Calculated properties

[harmonic transition-state theory on rev-vdW-DF2] dissociation of adsorbed TaCl₅ into TaCl₄* and Cl* on Si-terminated TaSi₂(10-12) (remark: this method missed its lab check on barriers): log10 of the forward rate coefficient in s⁻¹ at 200 °C = 10.2, log10 of the forward rate coefficient in s⁻¹ at 300 °C = 10.7, log10 of the forward rate coefficient in s⁻¹ at 400 °C = 11.0, base-10 logarithm of the per-site reverse rate constant in s⁻¹ at 300 °C and unit coverages = 6.3, log10 of the reactive sticking coefficient at 300 °C = 0.0
[r2SCAN-D4/SMD//B3LYP-D4] aqueous cleavage of the In-N bond of [In(OH)3-NH2]⁻ (a cluster model of InN in an alkali) by HF with H3O⁺, microsolvated by 3 additional H2O, c(preassociated etchant) = 1 mol/L, entering ligand first adds to the metal center (remark: this method missed its lab check; the change with temperature is unreliable; the metal has fewer neighbors than in many solids, so may react far more easily than its film; the metal may hold too few waters; ωB97M-V's barriers on metals are below measured ones): log10 of the Eyring rate constant per bond (s⁻¹) at 80 °C and 1 M preassociated etchant = 5.6
[r2SCAN+rVV10] a free-standing (100) film of 7 cation layers cut from anatase (I41/amd) TiO2, bare (remark: the same calculation in HSE06 missed its lab check; the k-mesh can miss a band edge): ionisation energy I from bulk Ev (mean of top and bottom faces) = 7.38 eV
[r2SCAN+rVV10] polar orthorhombic (space group No. 29) Hf₀.₅Zr₀.₅O₂ co-substituted with Al (3.12% of cation sites) and Y (3.12% of cation sites) plus compensating O-site vacancies (1.56% of O sites), relaxed lattice parameters and positions (zero stress), one Hf₁₅Zr₁₅AlYO₆₃ SQS, no configurational averaging (remark: not checked against measurements): isotropic aggregate bulk modulus, (KV + KR)/2 = 207 GPa, shear modulus (Voigt–Reuss–Hill average) = 103 GPa
[DFT-HSE06] near-interface Si dangling bond with three C neighbours in SiO₂ on the polar 4H-SiC surfaces, 0.8 Å into the 4H-SiC from interface 1, the Si face, (0001), of 4H-SiC against SiO2, total charge 0, reaction: Si-H → bare Si + H in a nearby bond (remark: one path at one site in one model; the bonds that change differ from those named; an end point may not be fully relaxed; a lower spin state wasn't relaxed; this method missed its lab check): energy of the transition state relative to the neutral passivated site alone = 4.09 eV
[HSE06//r2SCAN+rVV10] HF-dosed β-Si₃N₄(0001) with 6.0 nm⁻² NH₂ and 6.0 nm⁻² NH, at HF coverage 2.7 nm⁻², reaction HF(g) → HF(surface, split or whole), 1.50 nm² surface cell (remark: not checked against measurements): cumulative average reaction energy up to this coverage, starting from zero = -1.04 eV, mean ΔE_rxn from 1.3 nm⁻² up to this coverage = -1.13 eV
[a mean-field microkinetic model on r2SCAN+rVV10//rev-vdW-DF2 (worse than guessing on published processes)] thermal ALD of CoSi2 on Si-terminated CoSi2(111) from CoCp(CO)2, then SiH3Cl, doses: 10 Pa for 2 s then 100 Pa for 10 s, with 5 s purges (remark: this model missed its lab check; growth from the precursor alone may be false; the model has no sink for the precursor's carbon, so any that stays limits growth; some by-products' volatility is assumed; no growth of CoSi2, with solid SiC favoured; that may be false, as this functional puts deposition too far uphill): net per-cycle Co growth at 100 °C = 0.00 atoms/nm², net per-cycle Si growth at 100 °C = 0.00 atoms/nm²
[a collision-limit estimate on CCSD(T)//PBE0-D3(BJ)] gas-phase reaction Cu(acac)(CO) → Cu(acac) + CO, acac: acetylacetonato (remark: not checked against measurements): log10 of an upper bound on the high-pressure rate constant in s⁻¹ at 200 °C = 1.1, log10 of an upper bound on the high-pressure rate constant in s⁻¹ at 300 °C = 4.0, log10 of an upper bound on the high-pressure rate constant in s⁻¹ at 400 °C = 6.0
[DFT-r2SCAN] H_i defect in amorphous In-Ga oxide, cation ratio In:Ga = 1:5, S8 (180-atom structural model) (remark: a learned potential made the glass; not checked against measurements; the RPA puts such levels lower in energy): depth of the (+1/-1) level below the conduction band edge with each charge state at its most stable site and only the hydride counted at -1 = -0.69 eV, defect level +1/-1 below EC (positive = below the CBM), with each charge state at its minimum-energy site = -0.38 eV
[RPBE//r2SCAN+rVV10] Cl-terminated Si(111) surface, one Cl atop each top Si atom, after F substitution of 7.8 Cl nm⁻², removal of one surface atom as SiF2(g), 1.15 nm² surface cell (remark: not checked against measurements; an upper bound; its electronic state is in doubt): lowest removal energy found among the sites, with any ligands supplied by the surface = 3.93 eV
[PBEsol on rescaled r2SCAN geometries] orthorhombic RhSi (#62), freestanding [010]-oriented nanowire, 0.75 nm in diameter,, 10 atoms per unit cell, composition Rh₅Si₅, T = 300 K, transport along the wire axis (remark: not checked against measurements; functionals differ widely on its moments; its moments gain little, and may vanish with more k-points): G_ball = 3.76 G₀, G_ballistic/A = 0.664 ×10¹⁵ S/m², per-area ballistic conductance ratio (G/A)/(G/A)_bulk = 1.74, σ/σ_bulk in the constant relaxation time approximation with τ = τ_bulk = 1.32
[LC-ωPBE-D3(BJ)/SMD//B3LYP-D4] aqueous-phase attack of the HF₂⁻ ion that cleaves the Si–N bond of SiF₃-NHSiH₃ (a cluster representing silicon nitride), no further explicit waters, etchant at 1 mol/L, associative path (remark: this method missed its lab check; no saddle was found, so a constrained structure stands in for it; with so few waters the separated reactants lie too high, so the etchant seems too reactive): free energy of the third transition state (Si-N bond breaking) with respect to the isolated reactants at 25 °C = -57.2 kJ mol⁻¹
[DFT-HSE06] Si dangling bond back-bonded to three Si atoms near the SiO₂/Si(001) interface (model 3), 0.9 Å deep in Si, measured from interface 2 (remark: one site in one model): total spin magnetisation in charge state +1 = 0.00 Bohr magnetons, shortest interatomic distance from the Si atom to a bonded neighbor, Si, charge state +1 = 2.312 Å, intrinsic atomic orbital (IAO) partial charge of Si in charge state +1 = 0.26 e
[rev-vdW-DF2] the reaction SiHCl3* → SiCl3* + H* on Co/Si-terminated CoSi(100) precovered with 7.7 O per nm², 1.17 nm² cell (remark: this method missed its lab check on clean surfaces' barriers; the surface itself rearranges; the layer rearranges into a lower form than its reference; an adsorbed state may be short-lived; the layer has a lower arrangement that the search missed; counts from the reactant's rearranged layer; the barrier may be too low, as DFT didn't follow the whole path): activation energy of the reverse reaction from the separately adsorbed products = 1.55 eV
[rev-vdW-DF2//PBE0-D3(BJ)] the gas-phase reaction Al(iPr-amd)(CH3)2 → Al(CH3CH(CH2)NC(CH3)NCH(CH3)CH3)(CH3) + CH4, iPr-amd: N,N'-diisopropylacetamidinate (remark: not checked against measurements): ΔrH(298 K) = 122.8 kJ mol⁻¹
[rev-vdW-DF2] α-quartz SiO2(0001) with 9.7 geminal silanols per nm², ordered monolayer of the aminosilane C10H17NSi (O-H* + R-SiMe2(NMe2) → O-SiMe2R* + HNMe2, R = phenyl) (remark: not checked against measurements; a small difference, which magnifies errors): reaction energy ΔEr per molecule inserted into the monolayer (from 1.95 to 2.44 molecules/nm², negative if downhill) = -0.4 eV
[r2SCAN + a wind-force scattering model] CaSi (Cmcm), jump of one host Si atom into a neighboring Si vacancy, 3.9 Å jump with fractional vector 0, 0, -1 (remark: this method missed its lab check): wind effective valence times resistivity, K, with the current parallel to the atomic jump (negative sign for a wind force along the electron flow) = -412 μΩ cm
[HSE06 on r2SCAN geometries] non-crystalline In–Ga–Zn oxide with [In]:[Ga]:[Zn] = 2:1:3, Ga atom (neighbours O at 1.78, 1.84 and 1.91 Å; nearest metal In at 3.01 Å; 2.72 Å from the defect) with the most spin in its sphere at an O vacancy (charge +1; the missing O was bonded to 2 In, 1 Ga and 1 Zn; nearest metals In at 2.4 Å, In at 2.4 Å, Zn at 2.5 Å, Ga at 2.7 Å and Ga at 3.2 Å) (remark: a learned potential made the glass; it may ionize in a larger cell; this form is never the stable one in HSE06): l = 0 component of the spin population in the atom's PAW augmentation sphere = 0.045 electrons, p contribution to the atom's net spin in its projector augmented-wave (PAW) sphere = 0.062 electrons, atomic d spin population ρd within the PAW radius = 0.018 electrons
[harmonic transition-state theory on RPBE//rev-vdW-DF2] elementary step Al(N(CH₃)₂)(C₂H₅)₂* ⟶ Al(C₂H₅)₂* + N(CH₃)₂* on Al/Sc-terminated Al₃Sc(111): log10 of the forward rate coefficient in s⁻¹ at 200 °C = 7.0, log10 of the forward rate coefficient in s⁻¹ at 300 °C = 8.2, log10 of the forward rate coefficient in s⁻¹ at 400 °C = 8.9, base-10 logarithm of the per-site reverse rate constant in s⁻¹ at 300 °C and unit coverages = 6.7, log10 of the reactive sticking coefficient at 300 °C = -9.4
[transition-state theory on r2SCAN+rVV10] bare TiN(100), reaction [C2H6N]* + Ru(PhEt)(Et-chd) → [C2H6N]Ru(PhEt)* + Et-chd (Ru(PhEt)(Et-chd) = (1-ethyl-1,4-cyclohexadiene)(ethylbenzene)ruthenium) at a full inhibitor layer of bis(dimethylamino)dimethylsilane (bound by SiMe2(NMe2)2 → SiC4H12N* + C2H6N*; 1.1 per nm²), 1.78 nm² cell, gas at 10 Pa (remark: not checked against measurements; from a constrained structure, not a true saddle; its electronic state is in doubt; with estimated vibrations): log10 of the first-order pre-exponential factor for reaction of the adsorbed species in s⁻¹ at 250 °C = 13.9, lg(k/s⁻¹) for the reaction starting from the adsorbed state, 250 °C = -14.9
[ωB97M-V/SMD//B3LYP-D4 with no outer waters] complexation equilibrium [Hg(H₂O)₆]²⁺ + C₃H₃N₂⁻ ⇌ [Hg(C₃H₄N₂)(OH)(H₂O)]⁺ + 4 H₂O in water, ligand, in any protonation state: pyrazole (remark: this method missed its lab check; the method's mean absolute error on like measurements is 8.1 log units): decadic logarithm of the complexation constant at 25 °C = 27.5, standard molar Gibbs energy of reaction at 25 °C = -157.2 kJ mol⁻¹
[LAK ΔSCF on r2SCAN geometries] Mo(110)/amorphous SiO₂/Mo(110) with an excess of 1.8 O atoms nm⁻², Si atom (bonded to 4 O at 1.60 to 1.62 Å; 5.2 Å into the amorphous SiO2 from the electrode's outer plane) in a stack (remark: atoms' shifts narrowly missed their lab check; one small model of the interface; the stack has a lower, rebuilt form; the shift's zero is unsure by a few tenths of an eV; the frozen core made Si's shifts 12% too large in test molecules): ΔEB(Si 2p) relative to the a-SiO₂ average taken 3–5.5 Å from the metal electrode = -0.01 eV
[DFT-PBEsol] hexagonal LaMgCu₂ (#194), geometry optimized at the r²SCAN level: specific Sharvin conductance, (0001) plane = 0.382 ×10¹⁵ S/m², specific Sharvin conductance, (10-10) plane = 0.667 ×10¹⁵ S/m², specific Sharvin conductance, (11-20) plane = 0.668 ×10¹⁵ S/m², specific Sharvin conductance, (10-11) plane = 0.640 ×10¹⁵ S/m²
[DFT-r2SCAN] GaN (P63mc), Mn on Ga's site at the inversion domain boundary of the type IDB* on (10-10), charge -1: m_Mn at the fault-plane nearest site = 4.32 Bohr magnetons, magnetic moment of the manganese atom at a site remote from the fault plane = 4.31 Bohr magnetons